Si₃₂C₁₆O₄₈H₃₂ supercell representing OSG (SiCOH) with one CH₂ bridge per three oxygen bridges, reaction Si-O + HBr → Si-Br + H-O of one molecule with one Si-O bond, at one 1.62 Å bond picked for a low product, with the attacked Si bonded to 4 O, and the leaving O to 2 Si at an angle of 131° to the bond, in the product
functional: r2SCAN+rVV10
remark: the glass is a bond-switching model
r(Si_attacked–O_leaving): 2.92 Å
distance between the attacked Si and the Br of the molecule: 2.20 Å
distance d(Br–H) between the molecule's Br and the H being transferred: 5.32 Å
d(O_leaving–H_transferred): 0.97 Å

amorphous porous organosilicate (SiCOH) with a 2:3 molar ratio of methyl groups to silicon (Si₂₇C₁₈O₄₅H₅₄ structural model), reaction Si-O + HCl → Si-Cl + H-O of one molecule with one Si-O bond, reactant complex at a single typical site: bond length 1.62 Å, Si under attack with 3 O and 1 C neighbors, departing O with 2 Si neighbors and a bond angle of 150°
functional: r2SCAN+rVV10
remark: the glass is a bond-switching model
r(Si_attacked–O_leaving): 1.62 Å
distance between the attacked Si and the Cl of the molecule: 5.05 Å
distance d(Cl–H) between the molecule's Cl and the H being transferred: 1.30 Å
d(O_leaving–H_transferred): 4.40 Å

amorphous SiO2, reaction Si-O + H2 → Si-H + H-O of one molecule with one Si-O bond, at one 1.63 Å bond picked as typical, with the attacked Si bonded to 4 O, and the leaving O to 2 Si at an angle of 142° to the bond, with the molecule beside it, before it reacts
functional: r2SCAN+rVV10
remark: a learned potential made the glass
r(Si_attacked–O_leaving): 1.62 Å
Si–H distance (attacked atom to the molecule's attacking atom): 3.62 Å
attacking hydrogen–transferred hydrogen separation: 0.75 Å
d(O_leaving–H_transferred): 2.77 Å

Si₃₆O₇₅H₆ model of amorphous SiO₂ with a 1:6 OH-to-Si ratio, reaction Si-O + HCl → Si-Cl + H-O of one molecule with one Si-O bond, one site picked for a low TS, d(Si–O) = 1.61 Å, CN(attacked Si) = 4 O, CN(leaving O) = 2 Si, θ(Si–O–Si) = 140°, pre-reactive complex
functional: r2SCAN+rVV10
remark: the glass is a bond-switching model
r(Si_attacked–O_leaving): 1.61 Å
distance between the attacked Si and the Cl of the molecule: 3.65 Å
distance d(Cl–H) between the molecule's Cl and the H being transferred: 1.29 Å
d(O_leaving–H_transferred): 4.23 Å